DFT results

Compound  Space group  System  Theory  Result
CrFeB<sub>2</sub>  Cmcm  -  PBEsol  net magnetization 0.40 μB/atom
Cd<sub>3</sub>Zn<sub>3</sub>S<sub>2</sub>Se<sub>4</sub>  Pm  +0.8% biaxial strain in the (001) plane  r2SCAN  maximum first-shell Cd–neighbour separation r<sub>max</sub> 2.661 Å; relative change in the (001) interplanar spacing -0.599 %
Bi<sub>2</sub>Si<sub>3</sub>O<sub>9</sub>  P6<sub>3</sub>/m  +2.4% uniaxial strain along [1-100]  r2SCAN  directionally averaged hole effective mass (harmonic mean) 2.114 m₀; E<sub>strain</sub> 2.708 meV atom⁻¹; uniaxial stress (tension positive) 2.843 GPa
FeMnPtPd<sub>2</sub>Ni<sub>3</sub>  Pm  at 4.5 GPa  PBEsol  mean density of states in a window of roughly ±0.2 eV centred on E<sub>F</sub> 0.948 states/eV per atom; spin polarisation near the Fermi level -48.34 %; maximum spin magnetic moment on a single atom 3.371 μ_B
NaCaYF6  P3  -  HSE06+BSE  binding energy of the lowest zero-momentum exciton 1.364 eV; optical gap (lowest bright exciton) 8.462 eV; n<sub>BSE</sub>(589 nm) 1.580
Ti<sub>4</sub>Si<sub>3</sub>Ge  P2/m  +1.5% uniaxial strain along [100]  r2SCAN  theoretical band gap 0.00 eV
CsPbBr<sub>3</sub>  P4/mbm  -3% uniaxial strain along [100]  PET-MAD-S 1.6 (machine-learned potential)  E<sub>strain</sub> 2.047 meV atom⁻¹; uniaxial stress (tension positive) -0.507 GPa
AgTlSiSe4  I-4  -  HSE06  theoretical band gap 1.58 eV